## Tl2Zn3Te4 (C2/c), temperature: 300
HSE06 results
lattice thermal conductivity (LTC) along the highest-LTC direction, HSE06-BTE, 300 K: 0.52 W/(m·K)
directionally averaged lattice thermal conductivity κL of the isotopically pure crystal at 300 K from the HSE06 phonon BTE: 0.47 W/(m·K)
four-phonon scattering fraction for heat-carrying phonons at 300 K (BTE, HSE06): 19.9 %
Λ50 at 300 K (phonon BTE, HSE06): 23.0 nm
κph(300 K) along a from HSE06 Boltzmann transport calculations: 0.44 W/(m·K)
lattice thermal conductivity along the b axis at 300 K from the Boltzmann transport equation with HSE06: 0.43 W/(m·K)

## NdNbO4 (P2/c)
r2SCANh results
static dielectric constant ε0: 15.4
lab value: NdNbO4 (C2/c): static permittivity 19.6 (ceramic, at microwave frequency)

## Ti2PoO6 (P-1)
r2SCANh, of the electrons alone, at long wavelengths results
n_max − n_min: 0.102
index of refraction: 2.388

## (111)-oriented Au2Zn3 surface (Fdd2)
r2SCAN+rVV10 results
remark: perhaps lowered by a distortion
specific surface energy: 1.08 J m-2

## Zn2Te7O16 (C2)
HSE06 results
heat of formation: -1.00 eV/atom

## Cs2Hg15Cd2 (R-3m)
r2SCAN results
V/N: 29.7 Å3/atom

## LiHoMgWN4 (Pc)
PBEsol results
maximum longitudinal piezoelectric stress coefficient: 2.45 C/m2
maximum longitudinal piezoelectric strain coefficient: 46.3 pC/N
maximum longitudinal piezoelectric voltage coefficient: 185.4 mV m/N
largest shear piezoelectric strain constant: 60.4 pC/N
hydrostatic piezoelectric strain constant: 15.0 pC/N
maximum electromechanical coupling coefficient k_t²: 28.5 %

## TiV2Cl6 (P-31m)
r2SCAN+U+rVV10 results
heat of formation: -1.71 eV/atom

## Ta3WNi4B4 (Pm)
r2SCAN results
net spin moment: 0.00 Bohr magnetons per atom

## Li2CuO3 (C2/m)
r2SCAN results
theoretical density: 4.18 g/cc
formation energy ΔEcp relative to the most competing phases: 70 meV per atom
E_coh: 3.90 eV/atom
DOS(EF): 0.21 per eV per atom

## CsHgGaTe3 (C2/c), (11-1) surface
r2SCAN results
specific surface energy: 0.18 J m-2

## SnMo2O8 (P2_13)
r2SCAN results
net spin moment: 0.00 Bohr magnetons per atom

## CuMgHg2GaTe5 (C2)
r2SCAN results
modulus of elasticity in shear: 17 GPa
elastic modulus: 46 GPa

## BaLaY3Si3O13 (P-1)
r2SCAN results
theoretical density: 5.00 g/cc
formation energy ΔEcp relative to the most competing phases: 13 meV per atom
E_coh: 6.84 eV/atom

## (021)-oriented Ba3Al6Si2O16 surface (C2)
r2SCAN results
specific surface energy: 1.38 J m-2

## cubic CaTiO3 (Pm-3m)
Meep, on r2SCAN with the gap of HSE06 results
metalens zone efficiency at 633 nm: 43 %

## monoclinic scandium oxide fluoride
r2SCAN results
computed E_gap: 5.04 eV

## KNaNi2O4 (P1)
HSE06 results
site magnetic moment (max.): 0.83 μB
saturation magnetisation μ_0M_s: 0.00 T
energy of the lowest non-ferromagnetic order relative to the ferromagnetic state: -14 meV per magnetic atom

## cobalt mononitride (CoN) (F-43m)
r2SCAN results
bulk modulus B: 198 GPa

## ordered SnTe0.2S0.8 (Cc)
r2SCAN results
V/N: 27.8 Å3/atom

## BiCdO2F (Pnma)
r2SCAN+rVV10 results
modulus of elasticity in shear: 21 GPa
elastic modulus: 55 GPa

## NaHg2GaTe4 (I-42m)
HSE06+D3 results
computed E_gap: 1.01 eV

## (102)-oriented AgInSnSe4 surface (I-4)
r2SCAN+rVV10 results
remark: may be polar
specific surface energy: 0.58 J m-2

## (10-17)-oriented CdSnI6 surface (R3)
r2SCAN+rVV10 results
remark: may be polar
specific surface energy: 0.20 J m-2